We ran r²SCAN+rVV10 on the ligand transfer F* + CCl4 → Cl* + CFCl3, which hands Cl to a top Zr atom (originally bonded to 6 F) on beta-ZrF4 (100) (1.54 nm^2 surface supercell) (remark: this method missed its lab check on barriers) and found that its activation barrier (from the adsorbed state) is 0.51 eV, its transition-state energy (relative to the separated reactants) is -0.07 eV, its reverse barrier (from an intermediate) is 0.24 eV and its overall barrier (largest rise from any state to a later one, desorption included) is 0.57 eV.
When Al_2 on α-Al2O3(0001) with 15.3 μ-OH per nm² (hydroxylated surface) (lowest-energy geometry found, no chemical reaction with the support) is calculated with r²SCAN+rVV10 (remark: this method missed its lab check), the binding energy per atom against isolated adatoms (positive if bound) is 0.30 eV, the energy to detach one atom as an isolated adatom is 0.59 eV, the energy per atom relative to the bulk metal is 2.12 eV and the binding energy per atom against free atoms (positive if bound) is 1.61 eV.